DFT results

We ran r²SCAN on Ta3Al5C2 in P-3m1, trigonal and found that its enthalpy of formation is -0.30 eV per atom. We ran r²SCAN on KCuOF2 in P4/mmm, tetragonal and found that its net spin moment is 0.27 μB per atom. We ran r²SCAN+rVV10 on Li3CuCl4 in Pm-3m and found that its electron density-of-states effective mass is 0.35 m_0, its minimum directional electron effective mass is 0.35 m_0, its electron effective mass in the heaviest direction is 0.35 m_0, its energy separation to the next conduction band at the CBM is 2.97 eV, its density of states effective mass of holes m_dh is 5.67 m_0 and its effective hole mass m_h* along the direction of smallest mass is 1.04 m_0. We ran PBE0 on TlVO2F2 in P21, monoclinic and found that its average volume per atom is 17.1 Å³/atom. When K3IF2 in P-3m1, trigonal is calculated with the Bethe-Salpeter equation (on r²SCAN's bands), the Bethe-Salpeter binding energy E_b of the first singlet exciton is 0.721 eV and the exciton singlet–triplet splitting is 45.9 meV. When Li2LuYO4 in P4/mmm is calculated with r²SCAN, the enthalpy of formation is -2.92 eV per atom. We ran a learned potential, Reuss's bound at 300 K, on a structure that the potential relaxed and DFT didn't on GdRh3B2 in P6/mmm, hexagonal and found that its MLFF Reuss bound on the bulk modulus at T = 300 K is 213.3 GPa. We ran r²SCAN on Mg3Ti5C2O4 in R-3m, rhombohedral and found that its enthalpy of formation is -1.96 eV per atom. We ran PBEsol on RaSrHf2O6 in Cmcm and found that its average volume per atom is 14.2 Å³/atom. When Nb2W in I4/mmm, tetragonal is calculated with isotropic Eliashberg theory in PBEsol, the isotropic Eliashberg T_c is 1.9 K. When Li2Zn2Se3 in R-3m, rhombohedral (temperature: 300, bands: hse06, carriers: holes, doping: 19) is calculated with strained cells' stresses (r²SCAN+rVV10), the longitudinal modulus used as AMSET input is 63 GPa. When Ba2ZnTeO6 in R-3m, rhombohedral is calculated with r²SCAN+rVV10, the largest principal effective mass of holes is 2.90 m_0, the energy separation between the highest and second-highest valence bands at the VBM k-point is 0.39 eV, the minimum vertical separation between the two lowest conduction bands near the CBM is 1.66 eV, the smallest energy separation to the next band among states near the valence band maximum is 0.00 eV, the magnitude of the exchange splitting of the conduction band edge is 0.00 eV and the abs(E_v↑ − E_v↓) is 0.00 eV. When rock-salt ThGe is calculated with PBEsol, the ρ_el-ph (T = 300 K, lowest-resistivity direction) is 28.68 uOhm cm, the resistivity anisotropy ρ_max/ρ_min is 1.00, the resistivity due to phonon scattering at 77 K, calculated with Ziman's formula is 4.73 uOhm cm, the phonon-limited TCR at 300 K is 0.357 % per K, the Drude transport lifetime τ_tr at T = 300 K is 50.7 fs and the ħω_p (PBEsol) is 1.83 eV. We ran r²SCAN on ZnBeSi2O6 in R-3 and found that its ε_∞ is 2.51. We ran r²SCAN+rVV10 on Re3SnSbAs5 in Cmce, orthorhombic and found that its crystallographic density D_x is 10.88 g cm⁻³ and its cohesive energy (E_coh) is 4.63 eV per atom. We ran HSE06 on samarium dititanate (Sm2Ti2O7) in P21, monoclinic (remark: 4f levels left out) and found that its theoretical energy band gap is 4.61 eV. Measurements on Sm2Ti2O7 (pyrochlore, Fd-3m) find an optical gap of 3.8 eV (powder, 298 K, direct, UV-visible absorption Tauc plot). We ran r²SCAN on Y2ThRh9H3 in P-3m1 and found that its bulk resistivity at room temperature is 24.0 uOhm cm. We ran LDA on lanthanum pentaphosphide (LaP5) in P21/m, monoclinic and found that its TDDFT absorption depth at 30.4 nm is 92.8 nm, its TDDFT absorption depth at 58.4 nm is 17.5 nm, its TD-DFT reflectivity R at λ = 30.4 nm is 0.44 %, its TD-DFT reflectivity R at λ = 58.4 nm is 6.8 % and its 1/e absorption depth at 30.4 nm normalised to that at 58.4 nm is 5.3. When BaAg2Sb2 in C2/m, monoclinic is calculated with r²SCAN+rVV10, the average volume per atom is 26.9 Å³/atom. We ran r²SCAN on ThTiBr4Cl4 in I-4 and found that its optical dielectric constant calculated with r2SCAN is 3.68. We ran r²SCAN+rVV10 on Na2MgGeS4 in Pc and found that its static dielectric constant is 8.7. We ran r²SCAN+D4 on 1T-HfSe2 in P-3m1 and found that its electron density-of-states effective mass is 1.86 m_0, its minimum interband spacing to the next-higher band over near-edge electron states is 2.51 eV, its minimum directional electron effective mass is 0.39 m_0, its electron effective mass in the heaviest direction is 1.92 m_0, its energy separation to the next conduction band at the CBM is 2.74 eV and its density of states effective mass of holes m_dh is 1.10 m_0. We ran r²SCAN+rVV10 on K2ZrSnTe4 in C2/c, monoclinic and found that its theoretical energy band gap is 1.43 eV. We ran r²SCAN on Zn2Ga in P-6m2, hexagonal and found that its crystallographic density D_x is 7.16 g cm⁻³, its E_hull (compound itself excluded from the hull) is 77 meV per atom, its cohesive energy (E_coh) is 1.84 eV per atom and its DOS at E_F is 0.22 per eV per atom.